First-principles data

Cs4UGe8O20 (P21/c); r2SCAN+U; effective mass of electrons along the crystallographic b axis: 0.50 m_e; CB effective mass m_e* at 11° from the a* direction: 0.51 m_e; effective mass m_n* for electrons 11° away from the c axis: 0.52 m_e
K2HfBr6 (P21/c); r2SCAN+rVV10; energy offset between the first and second valence bands: 0.00 eV
Mg3Ag12Zn (P4/mmm); r²SCAN; average net Bader charge per Mg atom: 1.57 e; average net Bader charge per Ag atom: -0.42 e; average net Bader charge per Zn atom: 0.31 e
SnRuCoMg (F-43m, #216); r²SCAN; ⟨μ_spin(Co)⟩ including induced moments: 0.71 Bohr magnetons